formula  space group  system  theory  remark  result
Au3RbSe2  P-3m1, trigonal  (0001) biaxial strain, ε∥ = +3.6%, ε⊥ = 0  revPBE  -  hole effective mass mh* harmonically averaged over directions 0.753 mₑ; total energy per atom referenced to zero strain 5.934 meV/atom; mean in-plane stress (negative in compression) 0.705 GPa
Ge2Pb2Se3Te  Pm, monoclinic  -  DFT (LDA)  doubtful: the gap is so narrow that the bands may be inverted  hole effective mass mh* harmonically averaged over directions 0.263 mₑ
Ba3Ge  P63/mcm  -  PBE+D3(BJ)  -  volume per atom 53.3 Å^3/atom
GePd2Pt2Si3  Pm, monoclinic  -1.6% equibiaxial strain in (001)  vdW-DF-cx  -  N(E) within ~0.2 eV of EF 0.292 states/eV per atom
Co16Ge6Pr6Si  Fm-3m, cubic  -  DFT-PBE  -  formation energy -0.29 eV/atom
ordered Hf0.8Zr0.2N  I4/mmm, tetragonal  +2% equibiaxial strain in (001)  DFT-r2SCAN  -  unit cell dimension a 3.262 Å; unit-cell edge length c 22.48 Å; theoretical density 12.15 g/cm3; mean nearest-neighbour distance 2.237 Å; shortest Hf–neighbor distance in the first coordination shell 2.219 Å; longest Hf bond length in the first coordination shell 2.307 Å
Co2Fe2Pd  I4mm, tetragonal  +2.25% equibiaxial strain in (100)  PET-OMat-S (machine-learned potential)  -  total energy per atom referenced to zero strain 7.730 meV/atom; mean in-plane stress (negative in compression) 4.545 GPa
AlBi2O6Sc  Imm2, orthorhombic  -  DFT-HSE06  -  calculated band gap Eg 2.66 eV
Ni2SeO  P4/mmm  -  WC  -  calculated band gap Eg 0.00 eV
Al2O6SiZn  P-6m2, hexagonal  at 3 GPa  DFT-PBE  -  unit cell dimension a 3.086 Å; unit-cell edge length c 12.34 Å; theoretical density 3.972 g/cm3; mean nearest-neighbour distance 1.795 Å; average distance from the Zn site to its 3 nearest neighbors 1.782 Å
MgO3Zn2  P-3m1, trigonal  -  MACE-MPA-0 (machine-learned potential)  -  formation energy -1.90 eV/atom
B2GaInN4  Cm, monoclinic  -  DFT-PBEsol  -  calculated minimum direct band gap 1.907 eV